First-principles data

With DFT-PBE, we obtain for ordered LiFeP0.5As0.5 in P4mm (-1.5% uniaxial strain parallel to [001]) a density of states within about 0.2 eV of the Fermi level of 0.561 states/eV per atom.